Q: What does DFT-HSE06 give for Hg$_3$Zn$_4$Te$_7$ in R3m (R3m order with 14% unlike pairs) (remark: doubtful: it includes the strain energy of another functional's geometry)?
A: The energy measured from that of the R3m ordering with an unlike-pair fraction of 43% is 0.686 meV per atom.

Q: What does DFT-r2SCAN give for MgHg$_2$Zn$_2$Te$_5$ in R3m (R3m order with 21% unlike pairs)?
A: The energy measured from that of the R3m ordering with an unlike-pair fraction of 43% is 0.170 meV per atom.

Q: What does PET-OMAD-S (machine-learned potential) give for Al$_2$Ga$_2$BP$_5$ in R3m (R3m order with 29% unlike pairs)?
A: The energy measured from that of the R3m ordering with an unlike-pair fraction of 43% is 1.476 meV per atom.

Task: estimate the PET-MAD-S 1.6 (machine-learned potential) result for Ta2Nb2SiC2 in R3m (R3m order with 29% unlike pairs).
Answer: energy measured from that of the R3m ordering with an unlike-pair fraction of 43% -1.819 meV per atom